| Compound | Space group | Case | Functional | Remark | Electron affinity (EA) [eV] |
|---|---|---|---|---|---|
| SrNiF6 | R-3m | (10-10) surface, ending in F (out of 3 F) over 2 F (out of 3 F) and SrNi, from the bulk band edges | r²SCAN+U | - | 7.60 |
| monoclinic Zr(AsO4)F | C2/m, monoclinic | (110) surface plane, F termination above O, from the bulk band edges | r2SCAN meta-GGA | - | 4.11 |
| orthorhombic ZnBeSe2 | Pna21, orthorhombic | (110) surface plane, BeSe termination above BeSe, from the bulk band edges | r2SCAN meta-GGA | - | 2.92 |
| monoclinic AgAlP2S6 | C2, monoclinic | (001) surface plane, 3 S termination above P, from the bulk band edges | HSE06 hybrid DFT | - | 3.59 |
| monoclinic Li2CoGeS4 | Pc, monoclinic | (011) surface plane, a half-occupied layer of Li termination above LiS, from the bulk band edges | r2SCAN meta-GGA | - | 4.14 |
| monoclinic Sr2DyRuO6 | P21/c, monoclinic | (10-1) surface plane, O termination above O and O, from the bulk band edges | r2SCAN meta-GGA | 4f levels left out | 4.24 |
| Ti3Ni4Sb4 | I-42m | (110) surface, ending in TiNi2Sb2 over Ni, from the bulk band edges | HSE06 hybrid DFT | - | 4.06 |
| monoclinic VS3 | P21/m, monoclinic | (001) surface plane, 2 S termination above V, from the bulk band edges | r²SCAN+rVV10 | - | 4.69 |